Calculated properties

Formula	Space group	Case	Theory	Remark	Result
clean germanium (001) surface with a 2×1 reconstruction	-	reaction B (second layer) + Ge (top layer) → B (top layer) + Ge (second layer) (direct exchange between the top two layers; the two bonded atoms swap places directly, with no adatom or vacancy to help), A = 2.56 nm² per surface cell	HSE06-D3(BJ)//r2SCAN+rVV10	not checked against measurements; a bare dimer is flat rather than buckled in some state	energy change of the reaction 0.27 eV; reaction energy into the product at the optimal site identified 0.09 eV
YGa2	P6/mmm	r2SCAN structure	r2SCAN + spin-orbit coupling	the lattice has imaginary phonons at 295 K in one or more functionals	ballistic conductance per unit area across the (0001) plane 0.402 ×10¹⁵ S/m²; ballistic conductance per unit area across the (10-10) plane 0.496 ×10¹⁵ S/m²; ballistic conductance per unit area across the (11-20) plane 0.495 ×10¹⁵ S/m²; ballistic conductance per unit area across the (10-11) plane 0.477 ×10¹⁵ S/m²